First-principles data

r²SCAN+rVV10 run on hydroxylated α-cristobalite SiO2(101) (single silanols, 4.9 OH/nm²), reaction O-SiH3* + Me2NNH2 → O-SiH2(NHNMe2)* + H2 (co-reactant's ligand exchange; following O-H* + SiH3(NiPr2) → O-SiH3* + HNiPr2; the grafted Si is bonded to one O of the surface), 1.63 nm² supercell finished: ΔE_ZPE for the forward barrier from the adsorbed state = -0.08 eV, ΔZPE (separated reactants → transition state) = 0.00 eV, zero-point energy correction to the adsorption energy before reaction = 0.07 eV, ΔZPVE from isolated reactants to isolated products = -0.17 eV